crystal, symmetry, case, measured, method, remark, result
KTe, "Pbam, no. 55", (001)-plane biaxial strain: -2.4%, -, SOGGA11, doubtful, mean electronic relative permittivity 8.085; long-wavelength refractive index (mean over directions) 2.844
HfSi3C4, "P-4m2, no. 115", same cell size and shape as TiSi3C4, -, r²SCAN, doubtful, mean electronic relative permittivity 8.557; long-wavelength refractive index (mean over directions) 2.925
SrCdNBr, "R-3m, no. 166", -, -, GGA-PBEsol, doubtful, mean electronic relative permittivity 6.551; long-wavelength refractive index (mean over directions) 2.560
Zn2Cd5Te7, Imm2, -, -, GGA-PBEsol, doubtful, mean electronic relative permittivity 9.098; long-wavelength refractive index (mean over directions) 3.016
K2BaMo2O8, "R-3m, no. 166", -, -, r2SCAN+D3(BJ)-ATM, -, mean electronic relative permittivity 2.940; long-wavelength refractive index (mean over directions) 1.715; birefringence (extraordinary less ordinary index) -0.053
CdZnGeSe4, "I-4, no. 82", "ε_[100] = -2.4%, uniaxial", -, GGA-PBEsol, doubtful, mean electronic relative permittivity 8.672; long-wavelength refractive index (mean over directions) 2.945
SrSnP2O8, "C2/m, no. 12", -, -, r²SCAN, -, mean electronic relative permittivity 2.771; long-wavelength refractive index (mean over directions) 1.665
Sr3Al2MoO9, P-3m1, -, -, GGA-PBEsol, -, mean electronic relative permittivity 5.101; long-wavelength refractive index (mean over directions) 2.259
ZnS, "P3m1, no. 156", "+2.4% biaxial strain parallel to (0001), zero out-of-plane strain", "unstrained ZnS (phase not stated): electronic permittivity 5.2 (optical dielectric constant), refractive index 2.3 (visible spectrum); unstrained ZnS (wurtzite, P63mc): size of the birefringence 0.02", r2SCAN+D3(BJ), -, mean electronic relative permittivity 5.409; long-wavelength refractive index (mean over directions) 2.326; birefringence (extraordinary less ordinary index) -0.011
CsNaSeF6, P312, +1% biaxial strain in the (0001) plane, -, r2SCAN+D3(BJ)-ATM, -, mean electronic relative permittivity 2.073; long-wavelength refractive index (mean over directions) 1.440; birefringence (extraordinary less ordinary index) -0.006
YS2, C2/m, -, -, r²SCAN, -, mean electronic relative permittivity 6.216; long-wavelength refractive index (mean over directions) 2.493
BaS2, I4/mmm, -, -, GGA-PBEsol, doubtful, mean electronic relative permittivity 5.096; long-wavelength refractive index (mean over directions) 2.257
MgZn3S2SeTe, "Pm, no. 6", -, -, GGA-PBEsol, doubtful, mean electronic relative permittivity 6.600; long-wavelength refractive index (mean over directions) 2.569
Rb2NaInI4, "P2/m, no. 10", -, -, r2SCAN+D3(BJ)-ATM, -, mean electronic relative permittivity 3.401; long-wavelength refractive index (mean over directions) 1.844
Mg2Cd4S3Se3, P3m1, "+2% biaxial strain in the (0001) plane, other dimensions held", -, r2SCAN+D3(BJ)-ATM, -, mean electronic relative permittivity 5.198; long-wavelength refractive index (mean over directions) 2.280
NaLiCdO2, "C2/m, no. 12", -, -, GGA-PBEsol, doubtful, mean electronic relative permittivity 4.260; long-wavelength refractive index (mean over directions) 2.064
B4NP2As, "Cm, no. 8", -, -, r²SCAN, doubtful, mean electronic relative permittivity 8.593; long-wavelength refractive index (mean over directions) 2.931
BaCu2O2, "I41/amd, no. 141", strained +6.75% in shear between [001] and [100], -, GGA-PBEsol, doubtful, mean electronic relative permittivity 6.305; long-wavelength refractive index (mean over directions) 2.511
K3AgCl4, "Cmmm, no. 65", same cell size and shape as K3NaCl4, -, LDA, -, mean electronic relative permittivity 2.830; long-wavelength refractive index (mean over directions) 1.682
SrPbBr4, P4/mmm, -, -, r²SCAN, -, mean electronic relative permittivity 4.035; long-wavelength refractive index (mean over directions) 2.009; birefringence (extraordinary less ordinary index) -0.043
CsInCl3, "R-3, no. 148", -, -, r²SCAN, -, mean electronic relative permittivity 3.536; long-wavelength refractive index (mean over directions) 1.880
CdHgZn2S4, "Cm, no. 8", "ε_[010] = -0.75%, uniaxial", -, GGA-PBEsol, doubtful, mean electronic relative permittivity 7.033; long-wavelength refractive index (mean over directions) 2.652
Rb4H2O2BrCl, "Pm, no. 6", -, -, r²SCAN, -, mean electronic relative permittivity 2.365; long-wavelength refractive index (mean over directions) 1.538
Al3As2Sb, "P3m1, no. 156", -, -, GGA-PBEsol, doubtful, mean electronic relative permittivity 10.66; mean lattice thermal conductivity at 300 K 32.52 W/(m K); lattice thermal conductivity across the c axis at 300 K 36.64 W/(m K); lattice thermal conductivity along the c axis at 300 K 24.29 W/(m K); mean lattice thermal conductivity at 300 K with a single isotope of each element 32.87 W/(m K); long-wavelength refractive index (mean over directions) 3.265
Zn2Sn3O8, C2/m, -, -, r2SCAN+D3(BJ)-ATM, -, mean electronic relative permittivity 3.938; long-wavelength refractive index (mean over directions) 1.984
Ag2BrCl, "Cmmm, no. 65", -, -, GGA-PBEsol, doubtful, mean electronic relative permittivity 4.324; long-wavelength refractive index (mean over directions) 2.079
SrCuAgSnSSe3, "P1, no. 1", -, -, GGA-PBEsol, doubtful, mean electronic relative permittivity 10.43; long-wavelength refractive index (mean over directions) 3.230
BaSr2CaSe4, P2/m, -, -, r2SCAN+D3(BJ)-ATM, -, mean electronic relative permittivity 4.863; long-wavelength refractive index (mean over directions) 2.205
YBi3O2S4, "Cm, no. 8", -, -, r²SCAN, -, mean electronic relative permittivity 9.806; long-wavelength refractive index (mean over directions) 3.131
Rb2K2AuICl2, "P2/m, no. 10", -, -, SOGGA, -, mean electronic relative permittivity 2.867; long-wavelength refractive index (mean over directions) 1.693
rock-salt SrO, -, -, "electronic permittivity 3.2 (rock-salt), refractive index 1.87 (average index)", r2SCAN+D3(BJ), -, mean electronic relative permittivity 3.522; long-wavelength refractive index (mean over directions) 1.877; birefringence (extraordinary less ordinary index) 0.000
ScGaSe2O6F2, "Pm, no. 6", -, -, r2SCAN+D3(BJ)-ATM, -, mean electronic relative permittivity 3.311; long-wavelength refractive index (mean over directions) 1.820